Simulation summary

formula	symmetry	system	method	remark	result
Al$_{6}$Eu$_{2}$CaGe$_{6}$	P$\bar{3}$1m, #162	-	PET-OMat-S (machine-learned potential)	-	energy of formation -0.42 eV/atom
Pd$_{3}$CuSr$_{2}$P$_{4}$	P$\bar{4}$m2, #115	-3% equibiaxial strain in (001)	r2SCAN	doubtful	density of states within about 0.2 eV of the Fermi level 0.304 states/eV per atom; energy relative to the unstrained cell 15.30 meV/atom
quaternary Heusler MnFeCoGa	F-43m	+1.5% biaxial strain in the (001) plane	PBEsol	-	volume 11.2 Å³/atom
GaAuSc	P$\bar{6}$2m, #189	-	LDA	-	density of states within about 0.2 eV of the Fermi level 0.266 states/eV per atom
Fe2AgSe2	I4/mmm	-	PET-OMat-S (machine-learned potential)	without LO-TO splitting	top optical phonon 283 cm-1
carbon ditelluride (CTe$_{2}$)	Pbcn, #60	-0.8% equibiaxial strain in (001)	GW (G0W0@r2SCAN)	-	calculated band gap 2.25 eV
Ag3Cu3Pt	Cmcm	+0.5% biaxial strain in the (100) plane	EAM (force field)	-	volume 14.4 Å³/atom
UCo2Si2	Fmmm	+3% biaxial strain in the (001) plane, other dimensions held	r2SCAN	doubtful	energy relative to the unstrained cell 27.30 meV/atom; mean in-plane stress, positive in tension 9.189 GPa
Al$_{2}$Cr	Pnma, #62	magnetic ordering: ferromagnetic	LAK	-	net moment 0.66 μB/atom
TaNi2B4	Immm	-	SOGGA	-	density of states within about 0.2 eV of the Fermi level 0.386 states/eV per atom
La2PtBi2	P63/mmc	-	HSE06	-	calculated band gap 0.00 eV
PbZn$_{8}$	I4/mmm, #139	-	r2SCAN	-	density of states within about 0.2 eV of the Fermi level 0.269 states/eV per atom
RbMnBiCl6	P312	-	r2SCAN0	-	net moment 0.56 μB/atom
BiIn$_{5}$Au$_{2}$Ni$_{2}$	P3m1, #156	-	r2SCAN	-	volume 21.6 Å³/atom
Cd$_{2}$Pb$_{3}$S$_{3}$Te$_{2}$	R3m, #160	-	HSE06	-	calculated smallest direct gap 1.366 eV
Ga$_{2}$CuTe$_{4}$	I$\bar{4}$2m, #121	initial structure Fmm2	rMS-RPBEl	-	energy of formation -0.22 eV/atom